DFT results

At the DFT (LDA) level, Hg2Mg2Se3Te [P-4m2] (-1.6% biaxial strain in the (100) plane) (remark: without LO-TO splitting) shows a top optical phonon of 295 cm⁻¹. According to DFT-HSE06, BaIn2 [No. 74] (-1.5% (001) biaxial strain) (remark: without LO-TO splitting) has a top optical phonon of 145 cm⁻¹. At the DFT-r2SCAN level, Sc3Co2Ga [No. 123] ([001] axis strained uniaxially by -3.6%) (remark: without LO-TO splitting) shows a top optical phonon of 292 cm⁻¹. At the EAM (force field) level, TiAg3 [No. 194] (-2% (0001) biaxial strain) (remark: without LO-TO splitting) shows a top optical phonon of 244 cm⁻¹. According to DFT-HSE06, L12 Ni3Ge [No. 221] ([111] axis strained uniaxially by -0.8%) (remark: without LO-TO splitting) has a top optical phonon of 302 cm⁻¹. At the DFT (LDA) level, Y2CBr2 [No. 166] (remark: without LO-TO splitting) shows a top optical phonon of 515 cm⁻¹. At the DFT-r2SCAN level, MgP4 [No. 14] (remark: without LO-TO splitting) shows a top optical phonon of 490 cm⁻¹. According to DFT-HSE06, Sr2PbS4 [No. 11] (remark: without LO-TO splitting) has a top optical phonon of 357 cm⁻¹. According to PET-MAD-S 1.6+D3(BJ) (machine-learned potential), Ca2PtSe [P4/mmm] (remark: without LO-TO splitting) has a top optical phonon of 210 cm⁻¹. At the DFT-r2SCAN level, Pd2CoNi [No. 12] (remark: without LO-TO splitting) shows a top optical phonon of 254 cm⁻¹. According to MACE-MPA-0 (machine-learned potential), Nb4Mo3Ni [Pmmm] (remark: without LO-TO splitting) has a top optical phonon of 243 cm⁻¹. At the HSE06+D3(BJ) level, Zr2SiAsTe2 [P-4m2] (remark: without LO-TO splitting) shows a top optical phonon of 361 cm⁻¹. According to DFT-HSE06, BaRh2Sn2 [I4/mmm] (remark: without LO-TO splitting) has a top optical phonon of 224 cm⁻¹. At the DFT-r2SCAN level, ZrCoZn [No. 63] (uniaxial ε_[001] = +1.6%, ε_⊥ = 0) (remark: without LO-TO splitting) shows a top optical phonon of 245 cm⁻¹. At the DFT-r2SCAN level, TiNiGa [P-62m] (-0.5% biaxial strain in the (10-10) plane) (remark: without LO-TO splitting) shows a top optical phonon of 274 cm⁻¹. At the DFT-PBEsol level, Ca2Y4SO7 [No. 160] (remark: without LO-TO splitting) shows a top optical phonon of 518 cm⁻¹.